{"compound": "Nb5O12", "space_group": "C2, #5", "system": "+0.8% (100) biaxial strain", "method": "PBE", "total energy per atom referenced to zero strain [meV/atom]": 0.703, "mean biaxial stress (tension positive) [GPa]": 0.779}
{"compound": "Al3As2Sb", "space_group": "Imm2, #44", "system": "+1% (001) biaxial strain", "method": "SevenNet-l3i5 (machine-learned potential)", "total energy per atom referenced to zero strain [meV/atom]": 1.284, "mean biaxial stress (tension positive) [GPa]": 0.786}
{"compound": "α-quartz silicon dioxide", "space_group": "P3221, #154", "system": "+1.2% (10-10) biaxial strain", "method": "rigid-ion Morse (force field)", "total energy per atom referenced to zero strain [meV/atom]": 1.120, "mean biaxial stress (tension positive) [GPa]": 1.152}
{"compound": "tetragonal TiBe12", "system": "(100) plane strained biaxially by +2.25%, remaining dimensions unchanged", "method": "MACE-MPA-0 (machine-learned potential)", "total energy per atom referenced to zero strain [meV/atom]": 9.250, "mean biaxial stress (tension positive) [GPa]": 7.463}